First-principles data

optB86b-vdW on r2SCAN geometries predicts that Na in solid solution in hexagonal Zr (space group #194) (remark: the same calculation in r2SCAN missed its lab check on differences between solutes) has an equilibrium E_a for diffusion via vacancies, from the ground-state site of 2.63 eV.
RPBE on r2SCAN geometries gives dissolved Bi in Os (space group P63/mmc) (remark: the same calculation in r2SCAN missed its lab check on differences between solutes) an equilibrium E_a for diffusion via vacancies, from the ground-state site of 5.13 eV.
optB86b-vdW on r2SCAN geometries predicts that dissolved Cu in Au (space group Fm-3m) (remark: the same calculation in r2SCAN missed its lab check on differences between solutes) has an equilibrium E_a for diffusion via vacancies, from the ground-state site of 1.16 eV.
optB86b-vdW on r2SCAN geometries gives Ca in solid solution in cubic Mo (space group #229) (remark: the same calculation in r2SCAN missed its lab check on differences between solutes) an equilibrium E_a for diffusion via vacancies, from the ground-state site of 3.86 eV.
PBEsol on r2SCAN geometries gives Bi in solid solution in hexagonal Re (space group #194) (remark: the same calculation in r2SCAN missed its lab check on differences between solutes) an equilibrium E_a for diffusion via vacancies, from the ground-state site of 4.75 eV.
RPBE on r2SCAN geometries predicts that Rh in solid solution in cubic W (space group #223) (remark: the same calculation in r2SCAN missed its lab check on differences between solutes) has an equilibrium E_a for diffusion via vacancies, from the ground-state site of 6.33 eV.